monoclinic CuBSSe (space group Cc), +1.6% biaxial strain in the (100) plane, other dimensions held; DFT (r2SCAN); calculated lowest direct bandgap 1.689 eV
monoclinic TaNb<sub>4</sub>MoC<sub>3</sub> (space group Cm); DFT (r2SCAN); ΔH<sub>f</sub> -0.56 eV/atom
orthorhombic Y<sub>4</sub>S<sub>3</sub>O<sub>4</sub> (space group Amm2), at 4.5 GPa; hybrid DFT (HSE06); calculated lowest direct bandgap 3.280 eV
monoclinic PdTe<sub>5</sub> (space group C2/m), +2% biaxial strain in the (001) plane, other dimensions held; PET-OMat-S (machine-learned potential); energy relative to the unstrained structure 5.493 meV per atom; mean in-plane stress (negative in compression) 1.399 GPa